DFT results

Q: What does PBEsol on r²SCAN+rVV10 geometries give for a free-standing (011) slab of polar orthorhombic (Pca21) Hf₀.₅Zr₀.₅O₂ with 8 cation layers (polar c axis, alternating Hf/Zr planes, 2 × (F⁻ added to the positive face, O → F on the negative face) per 37 Å² surface cell) (remark: not checked against measurements; includes the effect of the field from its faces' net charge; it may have no barrier to the lower form; only metastable)?
A: The slab excess energy over the bulk crystal and isolated HF and H₂O at 0 K, divided by the combined area of both faces is 0.665 J/m^2 and the formation energy relative to bulk monoclinic P21/c and gas-phase HF and H₂O at 0 K is 249.6 meV per cation.